{"compound": "LuAu2", "space_group": "P6/mmm, no. 191", "system": "[0001] axis strained by +3.6%, remaining dimensions unchanged", "method": "DFT-PBEsol", "remark": "without LO-TO splitting", "highest phonon wavenumber at q = 0 (without LO–TO splitting) [cm-1]": 154}